Simulation summary

Crystal; System; Functional; Remark; Result
parallel bilayer of GaS on H-MoTe2 sliding from AbA BccB to AbA CaaC stacking; sites lettered from the bottom, anions in capitals, strained to a common lattice; DFT-LDA; "not checked against measurements; the LDA lacks long-range dispersion"; interlayer binding energy (in AbA BccB stacking) 11.08 meV/Å²
slab model of the orthorhombic Pca21 HfO2 (011) surface (free-standing, 8 cation layers); polar axis c, with 1 × (Cl⁻ added on the positive face and H⁺ added on the negative face) per 37 Å² cell; r2SCAN+rVV10; not checked against measurements; "mean bond length of O bound to 2 cations (at the polarization's negative face) 2.05 Å; mean Bader charge of O bound to 2 cations (at the polarization's negative face) -1.31 e; mean bond length of O bound to 3 cations (at the polarization's negative face) 2.11 Å; mean Bader charge of O bound to 3 cations (at the polarization's negative face) -1.31 e; mean bond length of OH bound to 2 cations (at the polarization's negative face) 2.19 Å; mean Bader charge of OH bound to 2 cations (at the polarization's negative face) -0.71 e"